formula & space group & functional & result \\
\hline
SmCo2B2 & I4/mmm & r2SCAN & bulk modulus 154 GPa \\
TaNb$_2$W & P4/mmm, No. 123 & r2SCAN & energy of formation 0.00 eV/atom \\
Rb3TlF6 & I4/mmm & r2SCAN & nearest neighbours (Tl–F) 2.13 Å; nearest neighbours (Rb–F) 2.62 Å \\
NiZn$_2$Al$_6$ & P-62m, No. 189 & r2SCAN & plasma frequency 7.15 eV; rms Fermi velocity 10.9 ×10⁵ m/s; resistivity times mean free path 11.1 ×10⁻¹⁶ Ω m²; lowest plasma frequency 5.69 eV; highest plasma frequency 9.40 eV; resistivity times mean free path along best axis 6.87 ×10⁻¹⁶ Ω m² \\
CaBi$_2$ & Cmcm, No. 63 & r²SCAN+rVV10 & mean Bader charge (Ca) 1.36 e; mean Bader charge (Bi) -0.68 e \\
Ac5Pu2S12 & C2/m & r²SCAN+rVV10 & energy of formation -2.18 eV/atom \\
Cu2CdSiTe2S2 & C2 & r2SCAN & electrons per atom (filled shells, Cu 3d) 9.8; band centre from the valence band top (filled shells, Cu 3d) -1.99 eV; electrons per atom (filled shells, Cd 4d) 10; band centre from the valence band top (filled shells, Cd 4d) -9.12 eV; electrons per atom (filled shells, Si 3p) 2.3; electrons per atom (filled shells, Te 5s) 1.8 \\
Pt$_5$GeAs & P4/mmm, No. 123 & r2SCAN & calculated band gap 0.00 eV \\
Np$_2$I$_8$Br & P1, No. 1 & r²SCAN+rVV10 & magnetisation 0.026 T \\
Rh$_2$NiSb & Pmmn, No. 59 & r2SCAN & magnetisation 0.18 T; spin polarisation at Fermi level -38 % \\
Na$_3$Mn$_2$Se$_4$ & C2/c, No. 15 & r²SCAN+rVV10 & mean electron mass 4.40 m_e \\
Cr$_2$Zn$_9$Ga$_3$ & P-3m1, No. 164 & r2SCAN & mean spins with what they induce (Cr) 2.09 μB \\
CsNiCoCl$_6$ & P312, No. 149 & r²SCAN+U+rVV10 shifted to the HSE06 gap & onset of direct absorption at 1 per μm 3.33 eV; calculated onset above band gap 0.08 eV; onset of direct absorption at 10 per μm 3.57 eV; direct absorption at 589 nm 0.00 per μm; efficiency of an ideal solar cell 0.5 μm thick by direct absorption 2.1 % \\
Co6RhPt & P-6m2 & r2SCAN & elastic constant (C11) 330 GPa; elastic constant (C12) 200 GPa; elastic constant (C13) 146 GPa; elastic constant (C33) 418 GPa; elastic constant (C44) 83.3 GPa \\
Ho$_4$RhCd & F-43m, No. 216 & r2SCAN & unscreened plasma energy of free electrons 1.55 eV; lowest plasmon 12.37 eV; sunlight absorbed by an opaque piece 43 %; daylight through a 10 nm film 22 %; mean interband ε2 from 800 to 2500 nm 39 \\
HfPt2 & Cmcm & r2SCAN & nearest neighbours (Hf–Pt) 2.75 Å \\
CeY$_2$In$_3$Te$_6$ & C2/m, No. 12 & r²SCAN+rVV10 & mean electron mass 6.90 m_e \\
Tc$_2$P$_3$ & C2/m, No. 12 & r2SCAN & states at the Fermi level 0.27 per eV per atom \\
CaRhSn & P-62m, No. 189 & r2SCAN & interband ε2 (0.5 eV) 90; interband ε2 (0.75 eV) 44; interband ε2 (1 eV) 37; interband ε2 (1.25 eV) 27; interband ε2 (1.5 eV) 18; interband ε2 (2 eV) 18 \\
CsMgScBr$_6$ & P312, No. 149 & r²SCAN+rVV10 shifted to the HSE06 gap & refractive index at long wavelengths 1.74; electronic permittivity 3.03; refractive index at 589 nm 1.78; birefringence at long wavelengths 0.009; birefringence at 589 nm 0.013; Abbe number 27 \\
In$_6$Ga$_2$Sn & C2/m, No. 12 & r2SCAN & calculated band gap 0.00 eV \\
CaLaPd$_5$Ga$_2$ & P4/mmm, No. 123 & r2SCAN & elastic constant (C11) 138 GPa; elastic constant (C12) 74.0 GPa; elastic constant (C13) 86.1 GPa; elastic constant (C33) 146 GPa; elastic constant (C44) 45.6 GPa; elastic constant (C66) 35.2 GPa \\
Sc$_2$RhB$_6$ & Pbam, No. 55 & r2SCAN & elastic constant (C11) 520 GPa; elastic constant (C12) 96.6 GPa; elastic constant (C13) 90.9 GPa; elastic constant (C22) 509 GPa; elastic constant (C23) 93.8 GPa; elastic constant (C33) 413 GPa \\
Cu$_6$Au$_5$Ga & Cmmm, No. 65 & r2SCAN & volume 14.3 Å³/atom \\